Simulation summary

At the r2SCAN+rVV10 level, the band of the Si-O stretch of O bonded to Mo and Si (mixed with the Mo-O stretch of O bonded to Mo and Si; one mode per cell) at the reacting site after the step O-MoCl4* + H2S → O-MoCl3(SH)* + HCl (earlier: MoCl5 binds at O-H and loses Cl as HCl) on OH-terminated α-cristobalite SiO2(101) with 4.9 single Si-OH groups per nm² (1.6 nm² surface cell) (remark: the product may have lower forms) shows a mean length of the stretching bonds of 1.664 Å, a Cartesian force constant between the bond's two atoms (along the bond) of 15.5 eV/Å² and a share of the named motion in the band of 50 %.